{"compound": "B substituting for Si in the amorphous Ti0.50(Si,Ge)0.50 contact film on Si0.5Ge0.5 (site 4 with 3 Ti, 1 Ge and 2 Si neighbors, wide sample 9)", "method": "r²SCAN", "dopant-induced volume change [Å³]": -6.55, "residual energy after dopant removal [eV]": 0.0012, "magnitude of the irreversible volume change left after dopant removal [Å³]": 0.18}